Calculated properties

According to PBE0-D3(BJ)//ωB97X-D3(BJ), the gas-phase dissociative ionization e⁻ + AlH(nBu) → Al(nBu) + H⁺ + 2 e⁻ (remark: not checked against measurements) has a thermochemical onset at 0 K of 15.73 eV.

According to ωB97X-D3(BJ), gaseous CF2CFCF2 (name: pentafluoroallyl radical) has a minimum C atomic spin population (Hirshfeld) of -0.05 and a highest Hirshfeld atomic spin density on any C atom of 0.39.